We ran r2SCAN+rVV10 on Pb6La2HfSn2Te13 [P-1] and found that its density ρ is 6.98 g/cm³, its energy above the convex hull of competing phases is 59 meV atom⁻¹ and its cohesive energy is 3.80 eV per atom.
When ordered In0.5Ga0.5Ta2Te2 [P2/m] is calculated with r2SCAN meta-GGA, the density ρ is 8.42 g/cm³, the energy above the convex hull of competing phases is 44 meV atom⁻¹, the cohesive energy is 4.97 eV per atom and the DOS(EF) is 0.32 per eV per atom.
We ran r2SCAN meta-GGA on Cs2La6Ge5Se7 [P-62m] and found that its density ρ is 5.06 g/cm³, its energy above the convex hull of competing phases is 194 meV atom⁻¹, its cohesive energy is 4.56 eV per atom and its DOS(EF) is 0.29 per eV per atom.
We ran r2SCAN meta-GGA on MnAuBi4 [P21/c] and found that its density ρ is 10.82 g/cm³, its energy above the convex hull of competing phases is 168 meV atom⁻¹, its cohesive energy is 2.58 eV per atom and its DOS(EF) is 0.41 per eV per atom.
We ran r2SCAN meta-GGA on K3YIr6O19 [R3] and found that its density ρ is 6.84 g/cm³, its energy above the convex hull of competing phases is 58 meV atom⁻¹, its cohesive energy is 4.80 eV per atom and its DOS(EF) is 0.31 per eV per atom.
We ran r2SCAN meta-GGA on Er2ScNi2 [R-3] and found that its density ρ is 8.18 g/cm³, its energy above the convex hull of competing phases is 13 meV atom⁻¹ and its DOS(EF) is 0.92 per eV per atom.
When VSbO4 [P21/m] is calculated with r2SCAN+D4, the density ρ is 4.21 g/cm³. As measured, VSbO4 (P42/mnm) has a density of 5980 kg/m³.
We ran r2SCAN meta-GGA on CsNi12N4 [P4/mmm] and found that its density ρ is 5.81 g/cm³, its energy above the convex hull of competing phases is 105 meV atom⁻¹, its cohesive energy is 4.39 eV per atom and its DOS(EF) is 0.42 per eV per atom.
When ScPtAu8 [P4/m] is calculated with r2SCAN meta-GGA, the density ρ is 17.36 g/cm³, the energy above the convex hull of competing phases is 73 meV atom⁻¹, the cohesive energy is 3.98 eV per atom and the DOS(EF) is 0.40 per eV per atom.
We ran r2SCAN meta-GGA on La2O3 [Pbcn] and found that its density ρ is 6.27 g/cm³, its energy above the convex hull of competing phases is 56 meV atom⁻¹ and its cohesive energy is 6.90 eV per atom. In experiments on La2O3 (P-3m1), the density is 6.58 g/cm³ and the cohesive energy is 7.052 eV per atom (heats of formation).
When NaZr3N4 [R-3m] is calculated with r2SCAN meta-GGA, the density ρ is 5.76 g/cm³, the energy above the convex hull of competing phases is 23 meV atom⁻¹, the cohesive energy is 6.33 eV per atom and the DOS(EF) is 0.17 per eV per atom.
We ran r2SCAN meta-GGA on Ti3Cu2Hg2Zn2 [I4/mmm] and found that its density ρ is 9.12 g/cm³, its energy above the convex hull of competing phases is 104 meV atom⁻¹, its cohesive energy is 2.93 eV per atom and its DOS(EF) is 0.44 per eV per atom.
When TiSnVO6 [P42nm] is calculated with r2SCAN+U, the density ρ is 5.37 g/cm³ and the energy above the convex hull of competing phases is 31 meV atom⁻¹.
When Zr2W3Re [Pmma] is calculated with r2SCAN meta-GGA, the density ρ is 13.97 g/cm³, the energy above the convex hull of competing phases is 8 meV atom⁻¹, the cohesive energy is 7.36 eV per atom and the DOS(EF) is 0.43 per eV per atom.
When Ba4Zn3Si20 [Pm-3n] is calculated with r2SCAN meta-GGA, the density ρ is 3.84 g/cm³, the energy above the convex hull of competing phases is -33 meV atom⁻¹, the cohesive energy is 4.19 eV per atom and the DOS(EF) is 0.13 per eV per atom.
We ran r2SCAN+rVV10 on BaSi [Cmcm] and found that its density ρ is 4.42 g/cm³, its energy above the convex hull of competing phases is -27 meV atom⁻¹, its cohesive energy is 4.08 eV per atom and its DOS(EF) is 0.25 per eV per atom. In the lab, it shows a density of 4.433 g/cm³ (X-ray).
We ran r2SCAN meta-GGA on K2CuVSe4 [Fddd] and found that its density ρ is 3.79 g/cm³, its energy above the convex hull of competing phases is 16 meV atom⁻¹ and its cohesive energy is 3.59 eV per atom.
When InAlAs2 [Pca21] is calculated with r2SCAN meta-GGA, the density ρ is 4.76 g/cm³, the energy above the convex hull of competing phases is 4 meV atom⁻¹ and the cohesive energy is 3.43 eV per atom.
When Nb4MoSi3 [I4/mcm] is calculated with r2SCAN meta-GGA, the density ρ is 7.34 g/cm³, the energy above the convex hull of competing phases is 10 meV atom⁻¹, the cohesive energy is 6.34 eV per atom and the DOS(EF) is 0.61 per eV per atom.
We ran r2SCAN meta-GGA on Rb2Ba2Ca3H12 [R-3] and found that its density ρ is 2.89 g/cm³, its energy above the convex hull of competing phases is 40 meV atom⁻¹ and its cohesive energy is 2.63 eV per atom.
When CeZr2N4 [Pnma] is calculated with r2SCAN meta-GGA, the density ρ is 6.77 g/cm³, the energy above the convex hull of competing phases is 52 meV atom⁻¹ and the cohesive energy is 6.64 eV per atom.
We ran r2SCAN+rVV10 on CsGd2AlTa2O10 [P21/c] and found that its density ρ is 7.70 g/cm³, its energy above the convex hull of competing phases is 14 meV atom⁻¹ and its cohesive energy is 7.01 eV per atom.
When MgZnWO5 [C2/c] is calculated with r2SCAN meta-GGA, the density ρ is 5.30 g/cm³, the energy above the convex hull of competing phases is 149 meV atom⁻¹ and the cohesive energy is 5.42 eV per atom.
When Co4Pt4Cu [C2/m] is calculated with r2SCAN meta-GGA, the density ρ is 15.07 g/cm³, the energy above the convex hull of competing phases is 108 meV atom⁻¹, the cohesive energy is 5.10 eV per atom and the DOS(EF) is 0.67 per eV per atom.
When AlMo3Si2ON8H3 [Cm] is calculated with r2SCAN+D4, the density ρ is 4.89 g/cm³.
When Na2ZnCoO4 [P2/c] is calculated with r2SCAN meta-GGA, the density ρ is 4.85 g/cm³, the energy above the convex hull of competing phases is -2 meV atom⁻¹ and the cohesive energy is 3.98 eV per atom.
When Tl4Sr8Nb11ReO40 [P4] is calculated with r2SCAN meta-GGA, the density ρ is 6.00 g/cm³, the energy above the convex hull of competing phases is 12 meV atom⁻¹, the cohesive energy is 6.21 eV per atom and the DOS(EF) is 0.06 per eV per atom.
We ran r2SCAN meta-GGA on YRh2Si2 [I4/mmm] and found that its density ρ is 7.17 g/cm³, its energy above the convex hull of competing phases is -102 meV atom⁻¹, its cohesive energy is 6.05 eV per atom and its DOS(EF) is 0.44 per eV per atom.
When Cu3VO4 [I-42m] is calculated with r2SCAN+U+rVV10, the density ρ is 5.59 g/cm³ and the energy above the convex hull of competing phases is 78 meV atom⁻¹.
When W7MoSe16 [P-6m2] is calculated with r2SCAN+rVV10, the density ρ is 8.86 g/cm³, the energy above the convex hull of competing phases is 0 meV atom⁻¹ and the cohesive energy is 5.13 eV per atom.
When Bi2OF4 [C2/c] is calculated with r2SCAN+rVV10, the density ρ is 8.85 g/cm³, the energy above the convex hull of competing phases is -4 meV atom⁻¹ and the cohesive energy is 4.04 eV per atom.
We ran r2SCAN meta-GGA on Pt3CuAg2 [P-31m] and found that its density ρ is 15.68 g/cm³, its energy above the convex hull of competing phases is 25 meV atom⁻¹, its cohesive energy is 4.54 eV per atom and its DOS(EF) is 0.36 per eV per atom.